First-principles data

HSE run on 4H-SiC (P63mc), O on C's site next to S on C's site, 4H polytype, charge +1, spin 1/2, on the hexagonal site of C and the hexagonal site of C, about C1 symmetry, nucleus: Si with 1 O at 1.77 Å and 3 C at 1.84 to 1.88 Å, 3.22 Å from the atom with the most spin (remark: probably depends on the cell's size; sensitive to the k-mesh; rough, as it's sensitive to the k-mesh; the isotropic part lacks core polarization) finished: ²⁹Si Fermi contact term = -54.2 MHz, axial spin-dipolar term b of the ²⁹Si A-tensor (A∥ = a_iso + 2b) = -1.31 MHz